First-principles data

[r2SCAN meta-GGA] MoBr4 (space group C2/m), neutral Br vacancy (site 1 of 3), 30-atom cell, Mo-rich (remark: doubtful: it includes the strain energy of another functional's geometry): formation energy E_f = 1.4 eV
[PET-OMat-S (machine-learned potential)] Pd1 Si1 Zr1 (space group Pnma, no. 62), Zn-for-Pd substitution, on 1 of 8 sublattice sites: substitution energy = 1.3 eV
[DFT (PBEsol)] BaCa6 (space group R-3): average volume per atom = 42 Å^3/atom
[HSE06 hybrid DFT] Mo2 Rh1 Ti2 (110) (space group I4/mmm, no. 139), 4.4 Å thick layer (remark: doubtful: it includes the strain energy of another functional's geometry): surface energy = 2.6 J/m^2
[optB88-vdW] Ga1 In4 P5 (100) (space group I-4, no. 82), 13.7 Å thick layer: ionization potential = 4.5 eV
[HSE06 hybrid DFT] Lu1 Nb1 O4 (001) (space group C2/m, no. 12), 13.5 Å thick layer: ionization potential = 8.4 eV
[HSE06 hybrid DFT] N3 W1 Y1 (001) (space group C2/c, no. 15), 5.8 Å thick layer: ionization potential = 5.9 eV
[DFT (PBEsol)] Al1 Ga3 N6 Sc2 (100) (space group C2/m, no. 12), 4.5 Å thick layer: theoretical VBM–CBM gap = 0.2 eV
[DFT (PBEsol)] Al2 Ga6 P5 Sb3 (space group R3m, no. 160), S-for-P substitution (site 1 of 5), with 20% sulfur: theoretical occupied-unoccupied gap = 0.000 eV
[HSE06 hybrid DFT] Au3 Cu4 Rh1 (100) (space group C2/m, no. 12), 4.0 Å thick layer (remark: doubtful: it includes the strain energy of another functional's geometry): surface energy = 1.4 J/m^2
[HISS] Ag1 Cu1 F6 (10-10) (space group R-3, no. 148), 6.1 Å thick layer: magnetic moment = 0.1 μB per atom
[r2SCAN meta-GGA] Ti3AlC2 (space group P63/mmc), As substituting for Al, 1 in 8: substitution energy = -0.8 eV